Calculated properties

formula & space group & case & theory & remark & result \\
\hline
fully OH-passivated Si(111) (one group on each first-layer atom) & - & band of the symmetric Si-O stretch of O bonded to two Si (mixed with the symmetric Si-C stretch of CH3 bonded to Si; one mode per cell) at the reacting site after the step O-H* + SiMe3(NMe2) → O-SiMe3* + HNMe2, in-plane cell area of 1.2 nm² & rev-vdW-DF2 & an idealized termination; the product may have lower forms & d_avg of the bonds involved in the stretching mode 1.656 angstrom \\
tetragonal GeO2 & - & vanadium substitutional on Ge, charge -1, spin 1, about D2h symmetry, nucleus: V with 6 O at 1.97 Å, part of the defect and with the most spin & HSE06 & not checked against measurements & vanadium-51 quadrupolar coupling C_Q 10.1 MHz; EFG asymmetry parameter η 0.09 \\
4H-SiC & P63mc & Au on Si's site, 4H polytype, charge 0, spin 3/2, on the hexagonal site of Si, about C3v symmetry, nucleus: Au with 4 C at 2.12 to 2.13 Å, part of the defect and with the most spin & r²SCAN on HSE06 geometries & - & net spin within the atom's Voronoi cell 0.606 electrons \\
ZnInGaO4 & #160 & W substitutional on In (WIn), ordered cell, defect charge +2, 1 unpaired e⁻, free-carrier scattering omitted, n_d = 1e20 cm⁻³, isotropic average & r²SCAN + T-matrix and Boltzmann transport & this method missed its lab check on dopants that give free carriers; the defect's scattering is probably a little low; leaves out scattering by the defect's spin or reorientation; the change in the bonds probably reaches beyond the atoms calculated; the real, disordered material conducts heat much less well & LTC at 300 K with the defect modelled solely by changes in interatomic force constants 18.3 W/mK \\
bare monoclinic ZrO2(-111) & - & ordered monolayer of the phosphonic acid C11H26NO3P (R-PO(OH)2 → RPO3H* + H*, R = 11-aminoundecyl, H* on a surface anion) & rev-vdW-DF2 & this kind of calculation missed its lab check; at one density or more, a proton has passed between the heads, so the equation gives their average form; at one density or more, protons moved, so the layer isn't quite the equation's product & energetically most favourable coverage on a per-molecule basis, of 2.25 and 4.51 2.25 molecules/nm² \\
elementary step SiH3CH3* → SiH2CH3* + H* on CoSi2(111) (Si termination) with N,N'-diisopropylacetamidinate pre-adsorbed at 1.3 per nm² & - & 1.49 nm² cell, iPr-amd: N,N'-diisopropylacetamidinate & RPBE//rev-vdW-DF2 & the reactant is unbound in this method, so this means little & forward barrier E_a,fwd, referenced to the adsorbed reactant 1.66 eV \\
Be substituting for Zr in amorphous Zr41Si11N48 & - & arithmetic mean over sites & PBEsol on r²SCAN geometries & not checked against measurements; a learned potential made the glass; other atoms move most in some hops; some hops don't start from their lowest state; sites were chosen for an easy hop of the host's atom & migration energy for exchange with a neighbouring Zr vacancy 0.94 eV \\
As2Se3 & C2/m & Sr on As's site, on the 4i site with 3 Se neighbours at a mean 2.47 Å & HSE06 & - & nearest-neighbour Sr–Se distance, charge state +1 3.06 angstrom; off-centre displacement of the Sr atom at charge +1 1.06 angstrom; nearest-neighbour Sr–Se distance, charge state -1 3.02 angstrom; off-centre displacement of the Sr atom at charge -1 0.73 angstrom \\
zinc-blende CdTe & - & Te self-interstitial (Te(i)), N↑ − N↓ equivalent to 1 μB at q = +1 and 0 μB at q = 0 & r²SCAN & - & ΔQ (+1/0) 9.21 amu^½ Å; largest atomic displacement between the +1 and 0 charge states 0.35 angstrom \\
regular germanium-germanium bond with extra hydrogen close to the interface between GeO2 and Ge(001) (model 2) & - & at a depth of 0.0 Å in the Ge from interface 1 & r²SCAN & one site in one model; the passivant doesn't stay bonded at the defect; not checked against measurements & binding energy (positive = bound) relative to interstitial H located 8.6 Å into the Ge, with the Fermi level at the Ge valence band maximum 1.57 eV; binding energy relative to interstitial H at a depth of 8.6 Å in the Ge (positive if bound) with the Fermi level at Ge midgap 1.57 eV; binding energy relative to interstitial H at a depth of 8.6 Å in the Ge (positive if bound) with the Fermi level at the Ge conduction band minimum 1.39 eV \\
a-InGaZnO (In:Ga:Zn = 2:1:3) & - & O atom (neighbours In at 2.05 Å (which has 6 O), In at 2.07 Å (6 O), In at 2.29 Å (5 O), In at 2.50 Å (4 O); 3.19 Å from the defect) at an O vacancy holding one H (charge -1; as H on metal; the missing O was bonded to 2 In and 2 Zn; nearest metals In at 1.4 Å, In at 2.3 Å, Zn at 2.4 Å, Zn at 3.1 Å and Zn at 3.1 Å) & LAK on r²SCAN geometries & such values missed their lab check; a learned potential made the glass; it may ionize in a larger cell; metals trap two of the electrons, and in HSE06 such forms are almost never as stable as charge +1 & nuclear quadrupole coupling constant C_Q of ¹⁷O 3.48 MHz; EFG asymmetry parameter η 0.41 \\
amorphous In-Ga oxide (In:Ga = 1:5) & - & O atom (bonded to 2 In and 1 Ga; 3.41 Å from the defect) at an O vacancy (charge +2; the missing O was bonded to 1 In and 2 Ga; nearest metals Ga at 2.1 Å, In at 2.3 Å, Ga at 3.1 Å, Ga at 3.5 Å and In at 3.6 Å) & LAK on r²SCAN geometries & such values missed their lab check; a learned potential made the glass & nuclear quadrupole coupling constant C_Q of ¹⁷O 5.82 MHz \\
β-ZrF4(-111) & - & reaction ZrI2* + 2 F* → Zr vacancy + ZrF2I2(g) at a top Zr atom (originally bonded to 6 F), 1.80 nm² cell & r²SCAN+rVV10 & not checked against measurements & energy required for desorption of the etch product 2.13 eV \\
clean C54-TiSi2(001) & - & surface Ti atom (bonded to 7 Si, and to O and C of the adsorbate; level with the adsorbate-free surface's top heavy atom) beside intact adsorbed COS, surface coverage 0.64 nm⁻² & r²SCAN on r²SCAN+rVV10 geometries & the thin slab distorts; the surface is metastable, as it has a lower form; partly dissociated, with a bond stretched by over 18% & ground-state QTAIM charge of Ti 1.42 e; atoms-in-molecules (AIM) charge on Ti with the core vacancy present and its charge counted 1.02 e \\
w-AlN & - & Li substitutional on Al paired with a Ti substitutional on Al (LiAl–TiAl), charge -2, spin 1/2, about Cs symmetry, nucleus: Al with 4 N at 1.86 to 1.92 Å, 3.26 Å from the atom with the most spin, mean of 2 alike & r²SCAN on HSE06 geometries & the isotropic part lacks core polarization & ²⁷Al isotropic hyperfine coupling constant 12.4 MHz; axial part b of the aluminum-27 hyperfine interaction (A∥ = A_iso + 2b) 0.98 MHz \\
the aqueous cleavage of the Hf-O bond of Hf(OH)3-OHf(OH)3 (a cluster model of HfO2) by OH⁻ & - & 4 further explicit waters, etchant at 1 mol/L, hydrolysis & PBE0-D3(BJ)/SMD//B3LYP-D4 & this method missed its lab check; the change with temperature is unreliable; the metal has fewer neighbors than in many solids, so may react far more easily than its film; the metal may hold too few waters; ωB97M-V's barriers on metals are below measured ones; forms with a further bridge, which can be much lower, were left out & base-10 logarithm of the per-bond Eyring rate in s⁻¹ at 80 °C and an etchant concentration of 1 mol L⁻¹ 4.2 \\
SrTiO3 in the cubic Pm-3m structure with 3.7% of the Sr atoms replaced by La (6.2×10²⁰ cm⁻³) & - & non-SOC calculation, ordered array of neutral impurities, host at its undoped r2SCAN lattice constants & LAK on r²SCAN geometries & not checked against measurements; forms that distort the whole host were lower & rigid-band Fermi level above the CBM of the pristine host at the same electron density 0.108 eV; DOS at the Fermi level in the rigid-band approximation (undoped host, same electron density) 9.5e+21 per eV per cm³ \\
antipolar orthorhombic HfO2 (Pbca) with 3.12% N substitution on the anion sublattice and 1.56% compensating vacancies on the O sublattice & - & epitaxially constrained to the polar phase's 0% biaxially strained (001) plane, in its own most stable orientation, Hf32O61N2 cell & PBEsol & not checked against measurements & calculated band gap E_g (counting any defect levels) 3.33 eV \\
FE Hf0.5Zr0.5O2(001) (Pca2_1) between Si-terminated CoSi2(001) plates with no voltage across them & - & 8 cation planes thick, ordered alloy, fluorite-type CoSi2 strained to fit the film, abrupt single-domain model, polarization counted from cubic fluorite, with 1/2 O added and 1/2 H added for each outermost cation at its top interface, polarized away from the top interface & r²SCAN+rVV10 & not checked against measurements; the electrode is strained by up to 5.1%; an electrode reconstructed & Φ_n(top interface) − Φ_n(stoichiometric top interface) 0.88 eV \\
NiAl & #221 & vacancy-assisted Si migration, from substitutional Si on the Ni sublattice plus an Ni vacancy, the most stable pair having Si on an Al site & RPBE on r²SCAN geometries & not checked against measurements; an upper bound; activation energies built on it missed their lab check & 3D migration barrier 1.83 eV; E_saddle,max (solute hops) − E_min (solute–vacancy pair) 0.92 eV \\
Si2H6 adsorbed on Si-terminated IrSi(011) (axes b < a < c) precovered with 2.5 CH2CHCH2 per nm² & - & 1.57 nm² cell & optB88-vdW//rev-vdW-DF2 & the same calculation in rev-vdW-DF2 missed its lab check on clean surfaces; it may split as it lands; an adsorbed state may be short-lived; it binds differently on the clean surface & shift in adsorption energy vs. the clean surface (positive if weaker) 0.00 eV \\
complex of one oxygen vacancy and 2 hydrogen atoms near the interface of Al2O3 on GaN(0001) & - & 2.7 Å into amorphous Al2O3 from interface 1 (Ga face, (0001), of GaN) & r²SCAN & one site in one model; shallow levels aren't counted; the passivant doesn't stay bonded at the defect; includes a wider rearrangement of the stack & energetically favoured charge state with E_F at the top of the GaN valence band 4 e; stable charge q at the GaN conduction-band edge Fermi level position 0.00 e \\
interfacial Ti in the Ir(111)/two-layer graphene coincidence supercell & - & 1 solute per 0.83 nm², 13:16 surface-cell coincidence, twist 13.9°, graphene strain -0.5% and -0.5% & rev-vdW-DF2 & the same calculation in r2SCAN missed its lab check; an idealized interface, with no sites tried inside the graphene & Rice-Wang strengthening energy per solute atom (negative if embrittling) with the solute on the graphene fracture surface 6.73 eV \\
gaseous TiOCl2 & - & name: dichlorooxotitanium & G0W0@ωB97X-D3(BJ)//ωB97X-D3(BJ) & not checked against measurements & BE of occupied level 7 (levels counted from the highest, degeneracies grouped) 13.7 eV; BE of occupied level 8 (levels counted from the highest, degeneracies grouped) 13.7 eV; BE of occupied level 9 (levels counted from the highest, degeneracies grouped) 13.9 eV; BE of occupied level 10 (levels counted from the highest, degeneracies grouped) 24.8 eV; BE of occupied level 11 (levels counted from the highest, degeneracies grouped) 28.3 eV \\
H3O⁺-mediated Ti–O bond hydrolysis in Ti(OH)3–OTi(OH)3 (TiO2 cluster model) in aqueous solution & - & 6 additional explicit water molecules, 1 M etchant, hydrolysis & LC-ωPBE-D3(BJ)/SMD//B3LYP-D4 & this method missed its lab check; includes the metal's uptake of water; the metal may hold too few waters; forms with a further bridge, which can be much lower, were left out & Gibbs free energy of the reactant complex relative to the separated reactants at 25 °C -33.1 kJ/mol; G(TS) − ΣG(isolated reactants) for Ti–O bond cleavage at 25 °C 10.3 kJ/mol; relative free energy of the product complex (PC) at 25 °C, with the sum of the isolated reactants set to zero 5.3 kJ/mol \\
an O vacancy with 2 N in place of 2 O beside it near the interface of amorphous Al2O3 on amorphous In3GaZn2O8 & - & 0.4 Å into the amorphous In3GaZn2O8 from interface 1 & HISS & one site in one model; the glass itself may hold the carrier; involves a charge at which two N have bonded as N2 or its anion; includes a wider rearrangement of the stack; an unsure charge correction; the same calculation in HSE06 missed its lab check & (+5/+1) charge transition level above the VBM of amorphous In3GaZn2O8 2.32 eV \\
non-crystalline Ga-Zn oxide of metal composition Ga:Zn = 1:2 & - & O atom (bonded to 3 Zn; 3.08 Å from the defect) at an O vacancy (charge +2; the missing O was bonded to 1 Ga and 3 Zn; nearest metals Zn at 2.5 Å, Zn at 2.7 Å, Zn at 2.8 Å, Zn at 2.9 Å and Ga at 3.0 Å) & r²SCAN & not checked against measurements; a learned potential made the glass; includes a lasting rearrangement of the glass; without the cell's charged background, about 0.2 eV higher per unit of positive charge; with the core hole its sign may differ & O 1s binding energy shift without final-state effects, relative to the O average in the defect-free film -0.96 eV; initial-state chemical shift of the O 1s XPS binding energy from the same atom's defect-free value -0.23 eV \\
Mg3CdTe4 & P-43m & Zr on Mg's site, an ordered alloy, in the growth that favours it most, with chemical potentials relative to the elements of -1.17 eV for Zr and -1.02 eV for Mg & r²SCAN+rVV10 with HSE06 band edges & not checked against measurements & charge-state +2 formation energy (E_F at the VB maximum) -0.96 eV; charge-state +1 formation energy (E_F at the VB maximum) 0.22 eV; charge-state 0 formation energy (E_F at the VB maximum) 2.17 eV; charge-state -1 formation energy (E_F at the VB maximum) 4.98 eV; charge-state -2 formation energy (E_F at the VB maximum) 8.10 eV; defect formation energy E^f for a mid-gap Fermi level 1.59 eV \\
Ca-Hf co-doped h-BN-like AlN (16.7% Ca, 16.7% Hf of cation sites), constrained to be planar & - & epitaxial constraint: wurtzite-phase (0001), biaxial strain -2%, single quasirandom configuration, Al32Ca8Hf8N48 & r²SCAN+rVV10 & not checked against measurements & a lattice parameter 3.232 angstrom; c-axis lattice parameter 4.817 angstrom \\
Ti(0001) with 7.6 F/nm² on the terrace & - & etch step *TiF3 + *F → TiF4(g) (the Ti is an adatom, and takes F from the terrace), surface area of 1.19 nm² per cell & r²SCAN+rVV10 & r2SCAN+rVV10's magnetism here may be an artefact & titanium-fluorine distance in the transition-state geometry, for the bond that forms 2.92 angstrom; Ti–F separation at the saddle point (shortest of 3 bonds broken in the reaction) 1.93 angstrom; length of the longest of 3 scissile Ti-F bonds in the transition-state geometry 3.85 angstrom; lower bound on the barrier's imaginary frequency along the reaction coordinate at the transition state 91 cm-1 \\
clean anatase TiO2(101) surface & - & C atom (in C8H24N4Ta; bonded to 3 H and N; C-N 1.47 Å; one of 6 alike) of the adsorbed product of the step Ta(NMe2)5 → Ta(NMe2)4* + NMe2*, surface coverage 0.86 nm⁻² & PBEsol ΔSCF on r²SCAN+rVV10 geometries & not checked against measurements; the product may have lower forms & C 1s BE shift, ref. C bonded to 3 H and N in gaseous Ta(NMe2)5 0.05 eV \\
bare monoclinic HfO2(001) & - & C atom (bonded to 3 H and Si; one of 5 alike) of intact adsorbed SiMe3(NHSiMe3), coverage 0.95 per nm² & r²SCAN on r²SCAN+rVV10 geometries & the surface is metastable, as it has a lower form; at best metastable, as a reacted form is lower; a bond of the surface opens & ground-state QTAIM charge of C -0.73 e; atoms-in-molecules (AIM) charge on C with the core vacancy present and its charge counted -1.38 e; core-hole-induced increase in the adsorbate's Bader electron count (overestimates CT) 0.10; range (max − min) of C 1s shifts over like atoms in the initial-state approximation 0.48 eV \\